At the DFT (LDA) level, a (010) slab of TiCoP in Pnma, orthorhombic (slab thickness = 5.3 Å) (remark: doubtful: it includes the strain energy of another functional's geometry) shows a surface energy of 3.12 J/m^2. At the vdW-DF2 level, the (101) surface of Y2RuF2 (yttrium ruthenium fluoride) in I4/mmm (13.5 Å film) (remark: doubtful: it includes the strain energy of another functional's geometry) shows a surface energy of 1.08 J/m^2. At the r2SCAN+SOC level, a (110) slab of orthorhombic PdSi (slab thickness = 4.4 Å) (remark: doubtful: it includes the strain energy of another functional's geometry) shows a surface energy of 1.48 J/m^2. According to DFT (LDA), a (010) slab of CdSnO$_{3}$ in P2$_{1}$/m, monoclinic (slab thickness = 8.1 Å) (remark: doubtful: it includes the strain energy of another functional's geometry) has a surface energy of 1.43 J/m^2. According to DFT-HSE06, a (101) slab of YTi$_{2}$Rh$_{3}$ in P4/mmm, tetragonal (slab thickness = 8.8 Å) (remark: doubtful: it includes the strain energy of another functional's geometry) has a surface energy of 2.06 J/m^2. At the DFT-r2SCAN level, a (100) slab of CaLa$_{2}$ThN$_{4}$ in I4/mmm, tetragonal (slab thickness = 10.2 Å) shows a surface energy of 0.69 J/m^2. According to DFT (LDA), the (100) surface of Al3BP3As in Pmm2 (9.2 Å film) (remark: doubtful: it includes the strain energy of another functional's geometry) has a surface energy of 0.96 J/m^2. According to DFT (LDA), a (110) slab of BaSrCdAs$_{2}$ in Cmc2$_{1}$, orthorhombic (slab thickness = 8.7 Å) (remark: doubtful: it includes the strain energy of another functional's geometry) has a surface energy of 0.89 J/m^2. At the DFT-HSE06 level, a (110) slab of half-Heusler ScPtSn (slab thickness = 11.2 Å) (remark: doubtful: it includes the strain energy of another functional's geometry) shows a surface energy of 1.30 J/m^2. According to N12, a (111) slab of Hf$_{2}$Co$_{6}$B in Fm$\bar{3}$m, cubic (slab thickness = 17.2 Å) (remark: doubtful: it includes the strain energy of another functional's geometry) has a surface energy of 2.81 J/m^2. According to optB88-vdW, a (100) slab of BaGaAl in P4/nmm, tetragonal (slab thickness = 8.9 Å) (remark: doubtful: it includes the strain energy of another functional's geometry) has a surface energy of 0.77 J/m^2. According to DFT-HSE06, the (10-11) surface of ZnBi2O6 in P-31m (9.7 Å film) has a surface energy of 0.63 J/m^2. According to DFT-PBEsol, a (110) slab of TiRh$_{2}$Al$_{3}$ in P4/mmm, tetragonal (slab thickness = 8.3 Å) has a surface energy of 2.02 J/m^2. At the DFT-PBEsol level, the (11-20) surface of Cu2Sb3 in R-3c (14.0 Å film) shows a surface energy of 0.62 J/m^2. At the r2SCAN+SOC level, a (10$\bar{1}$0) slab of Pt$_{2}$PdTe$_{6}$ in P$\bar{3}$1m, trigonal (slab thickness = 12.1 Å) (remark: doubtful: it includes the strain energy of another functional's geometry) shows a surface energy of 0.77 J/m^2. At the rev-vdW-DF2 level, a (11$\bar{2}$0) slab of Ta$_{3}$W$_{2}$Mo in P3m1, trigonal (slab thickness = 6.8 Å) (remark: doubtful: it includes the strain energy of another functional's geometry) shows a surface energy of 3.17 J/m^2.